DFT results

amorphous SiO2 with a surface OH density of 4.1 nm⁻², N atom (in a molecule with no bond to the surface; bonded to 2 C and Si) of intact adsorbed SiH(NMe2)3, coverage 0.69 per nm²
functional: HSE06 ΔSCF on r2SCAN+rVV10 geometries
remark: its lab check passed, but had no case like this; one small patch, and a learned potential made the glass; the surface is metastable, as it has a lower form
N 1s binding energy (referenced to the vacuum level of the adsorbate-free surface, calibrated to one measured line): 404.02 eV

bare AlN(10-10), N atom (bonded to 2 H and C, and to Al of the surface; donating an H bond to N) of intact adsorbed aniline, coverage 1.08 per nm²
functional: PBEsol ΔSCF on r2SCAN+rVV10 geometries
remark: its lab check passed, but had no case like this
N 1s binding energy (referenced to the vacuum level of the adsorbate-free surface, calibrated to one measured line): 405.75 eV
binding energy offset of the nitrogen 1s photoemission peak from the substrate's own peak: 4.39 eV

amorphous HfO2 with a surface OH density of 6.7 nm⁻², N atom (bonded to C and N, and to Hf of the surface) of intact adsorbed 1,2,4-triazole, coverage 0.84 per nm²
functional: HSE06 ΔSCF on r2SCAN+rVV10 geometries
remark: its lab check passed, but had no case like this; one small patch, and a learned potential made the glass
N 1s binding energy (referenced to the vacuum level of the adsorbate-free surface, calibrated to one measured line): 405.23 eV

a-Si3N4 with 4.3 NH2 sites and 4.3 NH sites per nm² of surface, surface N atom (bonded to 3 Si, and to Zr of the adsorbate; 1.5 Å below the adsorbate-free surface's top heavy atom) beside intact adsorbed ZrCl4, coverage 0.86 per nm²
functional: HSE06 ΔSCF on r2SCAN+rVV10 geometries
remark: its lab check passed, but had no case like this; one small patch, and a learned potential made the glass; the surface is metastable, as it has a lower form
N 1s binding energy (referenced to the vacuum level of the adsorbate-free surface, calibrated to one measured line): 402.08 eV
binding energy offset of the nitrogen 1s photoemission peak from the substrate's own peak: 1.00 eV

amorphous HfO2 between TiN(001) electrodes with 5.2 more O per nm², N atom (bonded to 1 N at 1.34 Å and 3 Ti at 1.94 to 2.01 Å; 2.6 Å from the defect's centre; 0.3 Å into the electrode from the electrode's outer plane) at interstitial F (2.3 Å into the electrode from the electrode's outer plane) in a stack
functional: r2SCAN ΔSCF
remark: atoms' shifts narrowly missed their lab check; one small model of the interface; the stack has a lower, rebuilt form; includes a wider rearrangement of the stack; atoms move off their sites; a lower structure may be missing
N 1s BE (vs. E_F, calibrated to one measured line): 397.40 eV
N 1s core-level shift relative to the mean binding energy inside the defect-free electrode: 0.11 eV

Cl-terminated Si(100)-(2×1) (one Cl per dimer atom), N atom (in N2, which has no bond to the surface; bonded to N; one of 2 alike) of reacted N2O (split into N2 (with no bond to the surface) and O (on Si)), coverage 0.85 per nm²
functional: r2SCAN ΔSCF on r2SCAN+rVV10 geometries
remark: other products may be lower; less sure, as electrons probably drifted into a level that the hole pulls down; a charge-transfer final state, so the main line may lie higher
N 1s binding energy (referenced to the vacuum level of the adsorbate-free surface, calibrated to one measured line): 406.71 eV

Ru(0001) surface with a monolayer of hydrogen adsorbed at fcc hollow sites, N atom (in C10H31N5Ta, which has no bond to the surface; bonded to 2 C and Ta; N-C 1.44 to 1.45 Å, N-Ta 2.02 Å) of reacted Ta(NMe2)5 (turned into C10H31N5Ta (with H from the slab, with no bond to the surface)), coverage 0.99 per nm²
functional: RPBE ΔSCF on r2SCAN+rVV10 geometries
remark: its lab check passed, but had no case like this; other products may be lower; the hole is probably overscreened in this small cell; a charge-transfer final state, so the main line may lie higher
N 1s BE (vs. E_F, one-point calibration to experiment): 399.36 eV

bare, unpassivated (110) RuAl, N atom (bonded to 2 C and Zr, and to Ru of the surface; one of 2 alike) of intact adsorbed Zr(NMe2)4, coverage 1.00 per nm²
functional: PBEsol ΔSCF on r2SCAN+rVV10 geometries
remark: its lab check passed, but had no case like this
N 1s BE (vs. E_F, one-point calibration to experiment): 398.65 eV

bare, unpassivated (110) NiAl, N atom (bonded to O and Co, and to Ni and Al of the surface) of intact adsorbed Co(CO)3(NO), coverage 1.08 per nm²
functional: RPBE ΔSCF on r2SCAN+rVV10 geometries
remark: its lab check passed, but had no case like this
N 1s BE (vs. E_F, one-point calibration to experiment): 398.26 eV

gaseous diisopropylamine (HNiPr2), N atom (bonded to H and 2 C), isolated molecule
functional: PBEsol ΔSCF on r2SCAN+rVV10 geometries
E_B(N 1s) (E_vac = 0, calibrated to one experimental line): 404.23 eV
N 1s binding energy shift relative to N bonded to 3 H in gas-phase NH3: -1.29 eV

NH-terminated TiN(111) (1 ML of NH on the sites of the next N layer), surface N atom (bonded to 3 Ti, and to Hf of the adsorbate; level with the adsorbate-free surface's top heavy atom) beside the adsorbed product of the step N-H* + HfCl4 → N-HfCl3* + HCl, coverage 1.08 per nm²
functional: PBEsol ΔSCF on r2SCAN+rVV10 geometries
remark: its lab check passed, but had no case like this; an idealized termination; the product may have lower forms
N 1s BE (vs. E_F, one-point calibration to experiment): 396.20 eV
binding energy offset of the nitrogen 1s photoemission peak from the substrate's own peak: -1.23 eV

bare, unpassivated (100) MgO, N atom (bonded to 2 C and Ti, and to Mg of the surface; N-C 1.46 Å, N-Ti 1.96 Å, N-surface Mg 2.36 Å) of intact adsorbed Ti(NMe2)4, coverage 0.71 per nm²
functional: r2SCAN ΔSCF on r2SCAN+rVV10 geometries
remark: its lab check passed, but had no case like this
N 1s binding energy (referenced to the vacuum level of the adsorbate-free surface, calibrated to one measured line): 402.80 eV

pristine CoSi2(111) terminated by a complete Si–Co–Si triple layer, N atom (bonded to 2 C and Si, and to Si of the surface; one of 2 alike) of intact adsorbed SiMe2(NMe2)2, coverage 0.91 per nm²
functional: PBEsol ΔSCF on r2SCAN+rVV10 geometries
remark: its lab check passed, but had no case like this
N 1s BE (vs. E_F, one-point calibration to experiment): 400.19 eV

amorphous Al2O3 with 7.2 OH per nm², N atom (in C12H31N4W; bonded to H, 2 C and W; donating an H bond to O) of reacted W(NtBu)2(NMe2)2 (turned into C12H31N4W (with H from the slab, on O)), coverage 0.45 per nm²
functional: r2SCAN ΔSCF on r2SCAN+rVV10 geometries
remark: its lab check passed, but had no case like this; one small patch, and a learned potential made the glass; the surface is metastable, as it has a lower form; other products may be lower
N 1s binding energy (referenced to the vacuum level of the adsorbate-free surface, calibrated to one measured line): 405.16 eV

TaN(001)/a-SiO2/TaN(001) (+4.0 O/nm²), N atom (bonded to 6 Ta at 1.98 to 2.79 Å; 1.6 Å into the electrode from the electrode's outer plane) in a stack
functional: r2SCAN ΔSCF
remark: atoms' shifts narrowly missed their lab check; one small model of the interface
N 1s BE (vs. E_F, calibrated to one measured line): 397.55 eV
N 1s core-level shift relative to the mean binding energy inside the electrode: -0.49 eV

(001)-oriented monoclinic HfO2 between (001)-oriented TaN electrodes, N atom (bonded to 4 Ta at 2.18 to 2.32 Å and 1 Hf at 2.27 Å; in the electrode's outer plane) in a stack
functional: LAK ΔSCF on r2SCAN geometries
remark: atoms' shifts narrowly missed their lab check; one small model of the interface; the stack has a lower, rebuilt form
N 1s BE (vs. E_F, calibrated to one measured line): 397.32 eV
N 1s core-level shift relative to the mean binding energy inside the electrode: -0.32 eV